Compound	Symmetry	Case	Method	Remark	Gallium-69 contact hyperfine constant [MHz]	Anisotropic part (A∥ − a_iso)/2 of the ⁶⁹Ga hyperfine interaction [MHz]
wurtzite GaN	P63mc	Mg on Ga's site next to Mn on Ga's site, charge 0, spin 3/2, about Cs symmetry, nucleus: Ga with 4 N at 1.90 to 2.01 Å, 3.23 Å from the atom with the most spin, mean of 2 alike	DFT-HSE06	the isotropic part lacks core polarization	25.7	1.49
beta-Ga2O3	C2/m	Be on Ga's site next to interstitial H, charge +1, spin 1/2, on the Ga site with 4 O at a mean 1.84 Å, about C1 symmetry, nucleus: Ga with 4 O at 1.81 to 1.93 Å, 1.93 Å from the atom with the most spin	DFT-HSE06	the isotropic part lacks core polarization	-66.4	-1.17
GaP	-	antimony at the gallium position (Sb_Ga), charge -1, spin 1/2, about C3v symmetry, nucleus: Ga with 4 P at 2.36 Å, 8.34 Å from the atom with the most spin, mean of 3 alike	DD-PBE0 on HSE06 geometries	the isotropic part lacks core polarization	40.7	1.30
GaAs	-	interstitial platinum (Pt_i), charge +1, spin 1/2, about C1 symmetry, nucleus: Ga with 3 As at 2.40 to 2.57 Å and 1 Pt at 2.43 Å, 3.0 Å from the atom with the most spin	PBEsol on HSE06 geometries	the isotropic part lacks core polarization	55.9	4.00